amorphous InGaZnO4 generated with a cooling rate of 3 K/ps, O atom (bonded to 2 Ga and 1 Zn; 2.69 Å from the defect) at an O vacancy (charge +2; the missing O was bonded to 1 In, 1 Ga and 2 Zn; nearest metals Zn at 2.1 Å, Zn at 2.2 Å, Ga at 2.2 Å, In at 2.3 Å and Ga at 2.9 Å) by DFT (r2SCAN) (remark: not checked against measurements; a learned potential made the glass; without the cell's charged background, about 0.2 eV higher per unit of positive charge; with the core hole its sign may differ) -> initial-state O 1s binding-energy shift (relative to its element's mean in the defect-free film) -0.07 eV, initial-state O 1s binding-energy shift (relative to the same atom without the defect) 0.15 eV